ordered Hf0.5Zr0.5O2 (Pc, no. 7), substitutional N impurity at the O site complexed with a substitutional La impurity at the Hf site, polar orthorhombic phase, Hf and Zr in alternate (001) planes, charge +1, spin 1/2, on the O site with 2 Hf and 2 Zr at a mean 2.19 Å, about C1 symmetry, nucleus: La with 7 O at 2.27 to 2.77 Å and 1 N at 2.64 Å, part of the defect, 2.64 Å from the atom with the most spin | DD-PBE0 on HSE06 geometries (remark: this charge is never the stable one) | atomic spin population (Voronoi partitioning): 0.003 electrons
(0001)-oriented hexagonal La2O3 with a hydroxylated surface carrying 10.0 OH sites per nm², Al atom (in C4H10Al; bonded to 2 C, and to 2 O of the surface) of the adsorbed product of the step O-H* + AlEt3 → O-AlEt2* + C2H6, adsorbed at a surface density of 0.83 × 10¹⁴ per cm² | r2SCAN ΔSCF on r2SCAN+rVV10 geometries (remark: its lab check passed, but had no case like this; one of several forms of this termination; the surface is metastable, as it has a lower form; its calibration, in a metal, may not carry over; the product may have lower forms; a little less sure, as it converged slowly) | EB(Al 2p3/2) (adsorbate-free surface E_vac = 0, calibrated to one experimental line): 76.26 eV
MoCl5 adsorbate on chlorinated P2_1/c HfO2(-111), 2.3 terminal and 6.9 bridging Cl nm⁻², molecularly adsorbed at 0.76 per nm² | ωB97M-V//r2SCAN+rVV10 (remark: not checked against measurements) | adsorption energy, negative when adsorption is favourable: -0.65 eV
alpha-quartz silicon(IV) oxide (P3221, no. 154), substitutional Re impurity at the Si site, charge 0, spin 1/2, about C2 symmetry, nucleus: Si with 4 O at 1.61 to 1.62 Å, 3.11 Å from the atom with the most spin, mean of 2 alike | r2SCAN on HSE06 geometries (remark: the isotropic part lacks core polarization) | ²⁹Si a_iso: -22.9 MHz | axial spin-dipolar term b of the ²⁹Si A-tensor (A∥ = a_iso + 2b): -1.82 MHz
the reaction Ru(EtCp)(dmpd)* → Ru(dmpd)* + (EtCp)* on Ru(0001) precovered with 1.3 dmpd per nm², 1.59 nm² cell, dmpd: 2,4-dimethylpentadienyl | harmonic transition-state theory on RPBE//rev-vdW-DF2 (remark: the path may rise further; a lower path may have been missed; only an estimate, as no saddle converged; may be too fast, as any rise to the separated fragments isn't counted) | decadic logarithm of the reactive sticking coefficient at 300 °C in the absence of blocking by the layer: -37.6
zinc-blende GaAs (F-43m), W on Ga's site, charge +1, spin 1, about Td symmetry, nucleus: As with 4 Ga at 2.45 to 2.46 Å, 6.18 Å from the atom with the most spin, mean of 12 alike | PBEsol on HSE06 geometries (remark: the isotropic part lacks core polarization; in a test radical the isotropic part was over 25% off the all-electron value) | isotropic hyperfine coupling to arsenic-75: 4.07 MHz | ⁷⁵As anisotropic hyperfine constant b (A∥ = a + 2b): 0.59 MHz
β-Si3N4(0001) with 6.0 Si-H and 6.0 NH per nm², Hf atom (bonded to H and 4 Cl) of intact adsorbed HfCl4, adsorbed at a surface density of 0.67 × 10¹⁴ per cm² | HSE06 ΔSCF on r2SCAN+rVV10 geometries (remark: its lab check passed, but had no case like this; its calibration, in a metal, may not carry over; less sure, as electrons probably drifted into a level that the hole pulls down; less sure for a transition metal in a compound) | EB(Hf 4f7/2) (adsorbate-free surface E_vac = 0, calibrated to one experimental line): 22.69 eV
CoCl2(10-14), reaction Co(dmae)* + Cl* + Hdmae(g) → Co(dmae)2* + HCl(g) (dmae = 2-dimethylaminoethoxide) at a top Co atom (originally bonded to 5 Cl), A = 1.49 nm² per surface cell | RPBE//r2SCAN+rVV10 (remark: not checked against measurements) | reaction energy for uptake of the ligand: 0.56 eV
adsorbate-free Cu (111) facet, O atom (in C6H5CoO; bonded to C) of the adsorbed product of the step CoCp(CO)2 → Co(C5H5)(CO)* + CO*, adsorbed at a surface density of 1.14 × 10¹⁴ per cm² | r2SCAN ΔSCF on r2SCAN+rVV10 geometries (remark: its lab check passed, but had no case like this; not fully relaxed in its magnetic state; the product may have lower forms) | O 1s binding energy (referenced to the Fermi level, calibrated to one measured line): 531.56 eV
β-ZrF4(100) decorated with a single ZrF4 unit, ligand transfer F* + SnCl4 → Cl* + SnFCl3, which hands Cl to the added Zr atom (originally bonded to 6 F), A = 1.54 nm² per surface cell | r2SCAN+rVV10 (remark: this method missed its lab check on barriers; a higher saddle may lie on the way; the saddle may be that of another motion) | intrinsic barrier from the adsorbed state: 0.35 eV | saddle-point energy relative to the separated reactants: -0.59 eV | backward barrier from the adsorbed product state: 0.05 eV | overall barrier height with desorption, max(Ej − Ei) for state j after state i: 1.54 eV
Cl on O's site in amorphous In-Ga-Zn oxide (In:Ga:Zn = 5:1:3) | HSE06 (remark: a learned potential made the glass; not checked against measurements; the sites that gave a value needn't be typical; some of the neutral vacancies are shallow in r2SCAN, and may ionise in a larger cell) | standard deviation over sites of the Fermi level, counted upwards from the conduction band minimum, at which the ion takes two electrons and parts into a neutral O vacancy and a distant ion (charge +1): 0.39 eV
4H-carborundum (P63mc, no. 186), substitutional N impurity at the C site complexed with a substitutional F impurity at the C site, 4H polytype, charge -1, C1 symmetry, atom: the defect's N, with 3 Si as neighbours | r2SCAN | maximum eigenvalue of the atom's 3×3 on-site Hessian block (all other atoms frozen): 34.8 eV/Å² | self-force constant along the middle principal axis with the rest of the lattice frozen: 26.0 eV/Å² | lowest eigenvalue of the single-atom Hessian (all other atoms frozen): 13.1 eV/Å²